First-principles data

Compound; Case; Functional; Remark; Result
C_Si defect near the polar-face SiO2/4H-SiC interface; 5.2 Å into the amorphous SiO2 from interface 2, the C face, (000-1), of 4H-SiC against SiO2, at a site bonded to 4 O; HSE; "one site in one model; this method missed its lab check"; isotropic C-13 hyperfine coupling of the atom with the most spin (charge state -1) 531.9 MHz
near-interface C_O plus H in an a-Al2O3/a-In3GaZn2O8 stack; 0.3 Å into the amorphous Al2O3 from interface 1; HSE; "one site in one model; this method missed its lab check"; isotropic C-13 hyperfine coupling of the atom with the most spin (charge state +2) 109.3 MHz
near-interface C_O plus H in an a-Al2O3/a-InGaZnO4 stack; 1.2 Å into the amorphous InGaZnO4 from interface 1; HSE; "one site in one model; its depth differs with its charge; this method missed its lab check"; isotropic C-13 hyperfine coupling of the atom with the most spin (charge state 0) 74.9 MHz